DFT results

crystal  symmetry  system  functional  result
Ba2CdO3  Imm2  -  HSE06  computed E_gap 2.26 eV
KTeOF5  P4/nmm, No. 129  -  derived from HSE06, and from the study of self-trapping (r2SCAN+rVV10, with the carrier's self-interaction removed), with any spin-orbit correction  computed E_g (incl. any SOC shift) − STH level depth 2.26 eV
WNi6Ge  P4/mmm, No. 123  (112) facet, slab: large  r2SCAN  r²SCAN ΔE_ads(H) -0.96 eV; r²SCAN ΔE_ads(Cl) -1.73 eV; E_ads(H) − E_ads(Cl) (r2SCAN) 0.77 eV
Ca6Au5Sb  Immm, No. 71  -  r2SCAN  total magnetic moment per atom 0.00 μ_B/atom
CaNi2O5  P-1, No. 2  -  r2SCAN+U+rVV10  calculated density 4.49 g/cm^3; decomposition energy (negative if stable) 45 meV/atom
LiCu3  Pm-3m  -  r2SCAN  bulk modulus K 108 GPa
norbergite-type Al3BO6  -  -  r2SCAN  formation enthalpy -3.13 eV per atom
SnNbO3F  Pna21  (001) surface  r2SCAN  E_surf 0.54 J/m2